First-principles data

Formula; Symmetry; Case; Theory; Remark; Result
hydroxylated monoclinic ZrO2(-111), with 4.5 bridging OH per nm², carrying the product of MoCl5 → MoCl4* + Cl*; -; reaction MoCl4* + H2 → MoHCl3* + HCl, supercell area of 1.33 nm²; optB88-vdW//r²SCAN+rVV10; "not checked against measurements; an unconfirmed saddle; the precursor's own reaction is doubtful; the reference surface relaxed to a lower form"; "activation barrier (from the adsorbed state) 1.43 eV; transition-state energy (relative to the separated reactants) 1.29 eV"
gaseous PbOF2; -; name: difluorooxolead; ωB97M-V//ωB97X-D3(BJ); -; "O 2p share of the orbital emptied by vertical ionization 93 %; root-mean-square radius of the orbital emptied by vertical ionization 1.1 Å"
Ge-Ge bond cleavage by F⁻ in the germanium cluster model Ge(GeH₃)F₂-GeH₃ in water; -; with 3 extra explicit water molecules and 1 M etchant, via an associative route; ωB97M-V/SMD//B3LYP-D4; this method missed its lab check; "electronic energy of the fourth transition state relative to the separated reactants (H transfer) 62.2 kJ/mol; electronic energy of the product complex relative to the separated reactants -70.3 kJ/mol"
Rh(CH₂CHCH)(CO)₂* → Rh(CO)₂* + CH₂CHCH* on Rh(111) precovered with 9.9 O atoms/nm²; -; A = 1.01 nm²; RPBE//rev-vdW-DF2; "the layer rearranges into a higher form than its reference, and a lower one may exist; the search may have missed a lower arrangement of the layer; it binds differently on the clean surface; the clean surface's value is doubtful"; energy of the transition state less that on the clean surface, both relative to the gas 3.38 eV
hydroxylated α-Al2O3(0001), with 15.3 bridging OH per nm²; -; "F atom (bonded to Sn; one of 2 alike) of intact adsorbed SnF4, coverage 0.73 per nm²"; r²SCAN on r²SCAN+rVV10 geometries; "at best metastable, as a reacted form is lower; a bond of the surface opens"; "Bader charge of F (ground state) -0.71 e; Bader charge of F (with the core hole, counting its charge) 0.04 e; adsorbate's gain of Bader electrons with the core hole (which overstates the charge transfer) 0.17; range of the initial-state F 1s shifts over the like atoms (highest less lowest) 0.11 eV"
monoclinic (P21/c) HfO2 with Y on 6.25% of the cation sites and compensating vacancies on 1.56% of the O sites; -; clamped to the polar phase's (001) plane at -3% biaxial strain, in its own lowest orientation, one quasi-random Hf30Y2O63 cell; r²SCAN+rVV10; -; "effective coordination number of Y 6.1; mean bond length of Y 2.208 Å; effective coordination number of Hf 6.5; mean bond length of Hf 2.098 Å; effective coordination number of O 3.4; mean bond length of O 2.102 Å"
amorphous In₃GaZn₂O₈ with an amorphous Al₂O₃ overlayer; -; "In atom (bonded to 4 O at 2.08 to 2.12 Å; 4.0 Å from the defect's centre; 0.8 Å into the amorphous Al2O3 from the interface) at an O vacancy with added H (charge +3; 2.2 Å into the amorphous In3GaZn2O8 from the interface) in a stack"; PBEsol ΔSCF on HSE06 geometries; "atoms' shifts narrowly missed their lab check; one small model of the interface; includes a wider rearrangement of the stack; atoms move off their sites; the passivant doesn't stay bonded at the defect; a final state kept from drawing electrons into an empty level; includes this model's interface dipole"; "core-level In 3d binding-energy shift (relative to the mean line inside the amorphous In3GaZn2O8 without the defect) 1.48 eV; initial-state part of the In 3d shift (relative to the mean line inside the amorphous In3GaZn2O8 without the defect) 1.25 eV; final-state (screening) part of the In 3d shift (relative to the mean line inside the amorphous In3GaZn2O8 without the defect) 0.23 eV"
subsurface fluorine occupying an interstitial position in Mo(110); -; fluorine overlayer of 5.3 atoms/nm² (3 per cell), most loosely bound atom at its most stable interstitial site 2.15–4.3 Å deep, others left adsorbed; rev-vdW-DF2; -; "vibrational frequency of F in the fixed host (lowest of three modes) 354 cm⁻¹; vibrational frequency of F in the fixed host (middle of three modes) 508 cm⁻¹; vibrational frequency of F in the fixed host (highest of three modes) 531 cm⁻¹"
the fcc Cu(111) / 4 atomic planes of rock-salt TaC(001) / fcc Cu(111) junction; -; listed from the bottom up, matched at 9:5:9 surface cells, strained by up to 1.3%, each crystal's close-packed rows turned from the last one's by 16° then 16°, the two leads aligned; RPBE; "the same calculation in r2SCAN missed its lab check; an idealized interface"; work of adhesion (between the TaC and the upper Cu) 1.31 J/m²
amorphous SiO2 with 4.1 Si-CH3 per nm²; -; "C atom (in a molecule with no bond to the surface; bonded to 3 H and N; one of 6 alike) of intact adsorbed ZrCp(NMe2)3, coverage 0.69 per nm²"; r²SCAN ΔSCF on r²SCAN+rVV10 geometries; "not checked against measurements; one small patch, and a learned potential made the glass"; "core-level C 1s binding-energy shift (relative to C bonded to 3 H and N in gaseous ZrCp(NMe2)3) -0.85 eV; initial-state part of the C 1s shift (relative to C bonded to 3 H and N in gaseous ZrCp(NMe2)3) -0.08 eV; final-state (screening) part of the C 1s shift (relative to C bonded to 3 H and N in gaseous ZrCp(NMe2)3) -0.77 eV"
F on O's site in amorphous InGaZnO4 (cooled at 270 K/ps); -; at an O site originally bonded to Ga at 1.88 Å, In at 2.08 Å, Zn at 2.28 Å, In at 2.36 Å; HSE06 (relaxed in HSE06); "a learned potential made the glass; not checked against measurements; one site in one model; includes a lasting rearrangement of the glass"; transition level below conduction band (+1/-1) -0.43 eV
CH₃O adsorbed on Al/Ni-terminated NiAl(110); -; A = 0.94 nm²; rev-vdW-DF2; "the surface itself rearranges; at best metastable in rev-vdW-DF2"; "work function (11.7 per nm²) 3.13 eV; mean Bader charge per adsorbate (11.7 per nm²) -0.84 e"
Si(111), with one H on each top Si atom; -; "Cl atom (in ClMoO2; bonded to Mo) of the adsorbed product of the step Si-H* + MoO2Cl2 → Si-MoO2Cl* + HCl, coverage 0.87 per nm²"; PBEsol ΔSCF on r²SCAN+rVV10 geometries; "not checked against measurements; the product may have lower forms; less sure, as electrons probably drifted into a level that the hole pulls down"; core-level Cl 2p3/2 binding-energy shift (relative to Cl bonded to Mo in gaseous MoO2Cl2) -2.46 eV
gaseous HfCp(OMe)3⁻; -; doublet, anion of: (cyclopentadienyl)trimethoxohafnium; ωB97X-D3(BJ); the ion is at best metastable; "smallest O-Hf-O angle 84 degrees; largest O-Hf-O angle 143 degrees"
H-saturated 4H-SiC(000-1) with single-bilayer steps; -; "reaction SiH2Cl2(g) + H* → SiH2Cl* + HCl(g) (exchange with a surface group; the two bonds swap partners) at a surface Si atom at a step's edge, surface supercell of 2.62 nm²"; ωB97M-V//r²SCAN+rVV10; "not checked against measurements; a higher saddle may lie on the way"; "activation barrier (from the adsorbed state) 2.81 eV; transition-state energy (relative to the separated reactants) 2.37 eV; reverse barrier (from the adsorbed products) 1.69 eV; overall barrier (largest rise from any state to a later one, desorption included) 2.81 eV"
interstitial-site O at the 22° asymmetric boundary joining (10 -9 -1 7) and (5 -11 6 7) grain surfaces in Ru (hcp); -; MLFF-screened site, rank 70 out of 136 counting from the most stable, areal solute concentration 0.84 atoms/nm²; GGA-PBEsol; not checked against measurements; segregation energy from its most stable site in bulk Ru (negative if bound) -1.00 eV
amorphous HfO2 with 6.7 OH per nm²; -; "H2 adsorbed on a full inhibitor layer of acetic acid (bound by AcOH + OH* → C2H3O2* + H2O; 6.7 per nm²), 1.19 nm² cell"; r²SCAN+rVV10; "this method missed its lab check on layers' densities and losses; one patch of a glass that a learned potential made"; molecular adsorption energy (negative if bound) -0.09 eV
adsorbate-free CoSi₂(111) cut to expose an intact Si-Co-Si sandwich layer; -; "C atom (in C5O5W; bonded to O and W; one of 5 alike) of reacted W(CO)6 (split into C5O5W (on Co and Si) and CO (on Co)), at a coverage of 0.91/nm²"; r²SCAN on r²SCAN+rVV10 geometries; other products may be lower; "Bader charge of C (ground state) 0.79 e; Bader charge of C (with the core hole, counting its charge) 0.17 e; adsorbate's gain of Bader electrons with the core hole (which overstates the charge transfer) 0.85; range of the initial-state C 1s shifts over the like atoms (highest less lowest) 0.13 eV"
elementary step CH₃C* → CH₂C* + H* at the Al/Sc-terminated (111) surface of Al₃Sc; -; -; r²SCAN+rVV10//rev-vdW-DF2; the same calculation in rev-vdW-DF2 missed its lab check; activation barrier from the adsorbed reactant 0.68 eV
boron arsenide; F-43m; γ-line for a rigid shift of 1/2[1-10] on the (111) plane, shuffle plane, n-type with a carrier density of 2×10²⁰ cm⁻³; r²SCAN; not checked against measurements; "unstable stacking fault energy (relaxed only along the normal) 3015 mJ/m²; fraction of the slip at the energy's maximum (relaxed only along the normal) 0.5; greatest restoring stress (relaxed only along the normal) 30.52 GPa"
one Ca atom on free-standing monolayer 1H-TaS2 with two S vacancies, one in each face and as close as they can be; -; where it lands; rev-vdW-DF2; -; "Bader charge of Ca 1.41 e; Hirshfeld moment of Ca 0.03 μB; net spin moment 0.86 μB; shortest Ca-S distance 2.70 Å; shortest Ca-Ta distance 3.20 Å"
the gas-phase dissociative electron attachment e⁻ + SbFCl → SbCl⁻ + F; -; -; ωB97M-V//ωB97X-D3(BJ); not checked against measurements; thermochemical threshold energy at 0 K 2.80 eV
Al₇InN₈; Cm; Mo on the Al site, alloy with ordered site occupancy, 4b crystallographic site with 4 adjacent nitrogen atoms, 1.90 Å away on average; DD-RSH-CAM; less sure for a partly filled d or f shell; "transition level above valence band (+3/+2) 1.30 eV; transition level below conduction band (+3/+2) 3.92 eV; transition level above valence band (+2/+1) 1.92 eV; transition level below conduction band (+2/+1) 3.30 eV; transition level above valence band (+1/0) 3.83 eV; transition level below conduction band (+1/0) 1.39 eV"
O vacancy near the interface of monoclinic-phase HfO₂(001) on an amorphous SiO₂ layer; -; at a depth of 1.5 Å in monoclinic HfO₂ from interface 1; HISS; "one site in one model; one charge is only metastable; the same calculation in HSE06 missed its lab check"; transition level above valence band of monoclinic HfO2 (-1/-2) 6.81 eV